[rigid-ion Morse (force field)] orthorhombic ordered Mg0.2Zn0.8O (Immm): bulk modulus B = 186 GPa
[MACE-MPA-0 (machine-learned potential)] trigonal La9Co2NiBi3 (P-3m1): bulk modulus B = 40 GPa
[MACE-MPA-0 (machine-learned potential)] orthorhombic Ni6GaAl5 (Cmmm): bulk modulus B = 169 GPa
[MACE-MPA-0 (machine-learned potential)] tetragonal CaLa2O2 (I4/mmm) (remark: doubtful: it relaxed to a cell whose proportions differ from the given one's by over 8%): bulk modulus B = 37 GPa
[MACE-MPA-0 (machine-learned potential)] rhombohedral CoNi2Al4 (R-3m): bulk modulus B = 148 GPa
[PET-OMAD-S (machine-learned potential)] tetragonal Ca4GeSe5 (I4): bulk modulus B = 48 GPa
[PET-OMat-S (machine-learned potential)] tetragonal SrIrPdGa2 (P4/nmm): bulk modulus B = 93 GPa
[PET-MAD-S 1.6 (machine-learned potential)] Mo4AlSi3Ge4 (Imm2): bulk modulus B = 173 GPa
[DFT (PBEsol)] monoclinic ordered YAgTe1.5S0.5 (Cm): bulk modulus B = 51 GPa
[PET-MAD-S 1.6 (machine-learned potential)] monoclinic Pd3AgZn (C2/m): bulk modulus B = 135 GPa
[DFT (PBEsol)] monoclinic Sc2ZrS (C2/m): bulk modulus B = 79 GPa
[HSE06 hybrid DFT] hexagonal Zr6AlGaP (P-6): bulk modulus B = 125 GPa
[PET-OMAD-S (machine-learned potential)] tetragonal SrCa2Zn2 (P4/mbm) (remark: doubtful: it relaxed to a cell whose proportions differ from the given one's by over 8%): bulk modulus B = 27 GPa
[PET-OMat-S (machine-learned potential)] trigonal Mo3MnAl2C2 (P3m1): bulk modulus B = 174 GPa
[DFT (PBEsol)] monoclinic ordered Cd0.5Hg0.25Zn0.25S (Pm): bulk modulus B = 64 GPa
[MACE-MPA-0 (machine-learned potential)] Sc4PtNi3 (R-3m): bulk modulus B = 115 GPa
[SevenNet-0 (machine-learned potential)] CaPdZnGa (R3m): bulk modulus B = 57 GPa
[DFT (PBEsol)] hexagonal Nb2Mn3Al (P63/mmc): bulk modulus B = 220 GPa
[DFT (PBEsol)] orthorhombic SrScCuSSe2 (Cmcm): bulk modulus B = 64 GPa
[PET-OMat-S (machine-learned potential)] InAl2As3 (Cc): bulk modulus B = 61 GPa
[MACE-MPA-0 (machine-learned potential)] rhombohedral K2BeGeCl6 (R3) (remark: doubtful: it relaxed to a cell whose proportions differ from the given one's by over 8%): bulk modulus B = 9 GPa
[Stillinger-Weber (force field)] monoclinic Cd2Hg4Zn6Te5Se7 (C2): bulk modulus B = 58 GPa
[DFT (PBEsol)] monoclinic ZrNbNiP (P21/m): bulk modulus B = 197 GPa
[PET-MAD-S 1.6 (machine-learned potential)] tetragonal Fr2VOF5 (I4mm): bulk modulus B = 27 GPa